Compound; Space group; Case; Functional; Remark; Result
Cr₆Ge₆Ho; P6/mmm; Si incorporated on the Ge sublattice (site 2 of 3), 5.56% Si-doped; r²SCAN; doubtful; DOS near EF (about ±0.4 eV) 0.743 states/eV per atom
GaMg₆O₈; Fm3̄m; neutral vacant O site (5-fold site), 30 atoms per supercell; r²SCAN; -; DOS near EF (about ±0.4 eV) 0.000 states/eV per atom
Br₂FKSn; P2₁/m; -; LDA; -; harmonic average of the effective mass of holes over crystal directions 1.000 m₀
(112̄0)-oriented S₃Sc₂Y surface; P3̄m1; slab thickness = 3.7 Å; r²SCAN; -; "⟨dNN⟩ 2.480 Å; film thickness measured between the outermost atomic centers 2.248 Å; shortest interatomic distance 2.451 Å"
BaMg9Al3; C2/m; Zn substituting for Mg (10-fold site), 1 in 36; r²SCAN+SOC; doubtful: it includes the strain energy of another functional's geometry; energy of substitution -0.23 eV
Hg₃S₄Zn; Cm; -; MACE-MPA-0 (machine-learned potential); -; "Hill shear modulus 17.59 GPa; Young's modulus E in the Hill approximation 47.39 GPa; VRH Poisson's ratio 0.347; isotropic aggregate VP 3.386 km/s; polycrystalline shear wave velocity 1.638 km/s; Debye temperature derived from elastic moduli 187.0 K"
PtSnTi₆; Pm3̄; Au incorporated on the Pt sublattice, 1 in every 4 substituted; HSE06; -; DOS near EF (about ±0.4 eV) 0.628 states/eV per atom
Ni₄Pt₅; -; film, in (001) orientation,, ~8 Å thick ({210} of the parent cubic lattice), outermost Ni replaced by Au; HSE06; -; magnetic moment 0.41 μ_B/atom